CuZnP2O7 [P-1] was studied in r2SCAN shifted to the HSE06 gap, where its long-wavelength limit of the optical refractive index n<sub>∞</sub> equals 1.69, its high-frequency relative permittivity equals 2.84, its refractive index at a wavelength of 589 nm equals 1.71, its birefringence in the long-wavelength limit equals 0.093, its birefringence at 589 nm equals 0.106 and its constringence equals 48. Na<sub>2</sub>YAcSe<sub>4</sub> [P2/m] was studied in r2SCAN+rVV10 shifted to the HSE06 gap, where its long-wavelength limit of the optical refractive index n<sub>∞</sub> equals 2.32, its high-frequency relative permittivity equals 5.37, its refractive index at a wavelength of 589 nm equals 2.46, its birefringence in the long-wavelength limit equals 0.115, its birefringence at 589 nm equals 0.150 and its constringence equals 11. Within r²SCAN, Y<sub>3</sub>Rh<sub>2</sub>Sn<sub>7</sub> [Cmmm] is found to have a ρλ along the worst axis of 40.7 ×10⁻¹⁶ Ω m². Within r²SCAN, Ti<sub>3</sub>Mn<sub>2</sub> [P4/mmm] is found to have an average Bader volume of Ti of 12.4 Å3 and an average Bader volume of Mn of 17.5 Å3. Within r²SCAN, ordered Cs<sub>0.5</sub>K<sub>0.5</sub>CdF<sub>3</sub> [P4/mmm] is found to have a per-atom electron population of the occupied Cs(5p) states of 6.0, a band center ε_5p − E<sub>VBM</sub> of occupied Cs states of -5.54 eV, a per-atom electron population of the occupied K(3p) states of 6.0, a band center ε_3p − E<sub>VBM</sub> of occupied K states of -11.03 eV, a per-atom electron population of the occupied Cd(4d) states of 9.9 and a band center ε_4d − E<sub>VBM</sub> of occupied Cd states of -5.24 eV. Within r2SCAN+rVV10, tin-119 Mössbauer spectra of Ca<sub>2</sub>Sn<sub>2</sub>Bi [P4/mbm] is found to have a tin isomer shift referenced to SnO<sub>2</sub> or CaSnO<sub>3</sub> of 2.13 mm/s, a Sn Mössbauer ΔE<sub>Q</sub> of 1.28 mm/s, an EFG tensor eigenvalue V<sub>zz</sub> for Sn of -15.4 ×10²¹ V/m² and a tin electric field gradient (EFG) asymmetry parameter of 0.09. Within r2SCAN+rVV10, GaS2 [P-1] is found to have a per-atom electron population of the occupied Ga(4s) states of 1.0, a band center ε_4s − E<sub>VBM</sub> of occupied Ga states of -8.24 eV, a per-atom electron population of the occupied Ga(4p) states of 1.6, a per-atom electron population of the occupied S(3p) states of 4.4 and a band center ε_3p − E<sub>VBM</sub> of occupied S states of -3.60 eV. Within r²SCAN, La2PdAu [Amm2] is found to have a shortest Pd–Au distance of 3.07 Å and a shortest La–Pd distance of 3.14 Å. Within r²SCAN, Ba<sub>2</sub>PtAgZn [P2<sub>1</sub>/m] is found to have an electronic density of states at the Fermi level N(E<sub>F</sub>) of 0.63 per eV per atom. BiTa<sub>3</sub>(PO<sub>4</sub>)<sub>6</sub> [R3] was studied in r²SCAN, where its ratio of bulk modulus to shear modulus equals 1.66, its longitudinal wave velocity equals 4.87 km s⁻¹, its transverse wave speed c<sub>T</sub> equals 2.82 km s⁻¹, its average sound speed v<sub>avg</sub> equals 3.13 km s⁻¹, its θ<sub>D</sub> equals 381 K and its κ<sub>L</sub>,min equals 0.98 W/m-K. Zr6Ru5Cu [Immm] was studied in r²SCAN, where its bare conduction-electron plasma energy E<sub>p</sub> equals 3.45 eV, its minimum unscreened plasma energy over polarizations equals 3.15 eV, its energy of the lowest plasmon mode equals 12.68 eV, its solar-weighted absorptance of an optically thick sample equals 44 %, its luminous transmittance of a 10 nm thick film equals 25 % and its hyperbolic spectral bandwidth Δ(ħω) equals 0.00 eV. Sc<sub>5</sub>NbC<sub>4</sub> [C2/m] was studied in r²SCAN, where its bare conduction-electron plasma energy E<sub>p</sub> equals 1.99 eV, its minimum unscreened plasma energy over polarizations equals 1.49 eV, its energy of the lowest plasmon mode equals 12.73 eV, its −ε<sub>1</sub>/ε<sub>2</sub> at 633 nm equals 0.08, its solar-weighted absorptance of an optically thick sample equals 53 % and its luminous transmittance of a 10 nm thick film equals 38 %.